Simulation summary

r²SCAN+U run on CoO (R3m) finished: max. atomic moment = 2.50 μ_B, saturation magnetization = 0.00 T, magnitude of the spin polarisation of the Fermi-level density of states = 0.0 %, ferromagnetic stabilization energy relative to the lowest competing magnetic order = -36 meV per magnetic atom [experimental value: CoO (rock salt, Fm-3m): ordered moment = 3.8 μB (for Co)]
r2SCAN meta-GGA run on KMnGa2As (P4/nmm) finished: max. atomic moment = 4.10 μ_B, saturation magnetization = 0.00 T, magnitude of the spin polarisation of the Fermi-level density of states = 0.0 %, ferromagnetic stabilization energy relative to the lowest competing magnetic order = -321 meV per magnetic atom
r²SCAN+rVV10 run on Mn2FeSe3 (#193) finished: max. atomic moment = 4.30 μ_B, saturation magnetization = 0.00 T, ferromagnetic stabilization energy relative to the lowest competing magnetic order = -153 meV per magnetic atom
GGA-PBE run on FeHfTaO6 (P42nm) finished: max. atomic moment = 3.82 μ_B, saturation magnetization = 0.00 T, ferromagnetic stabilization energy relative to the lowest competing magnetic order = -8 meV per magnetic atom